DFT results

crystal & space group & method & E$_{form}$ [eV atom⁻¹] \\
\hline
trigonal Al$_2$Ga$_4$PSb$_5$ & P3m1 & HSE06 & -0.26 \\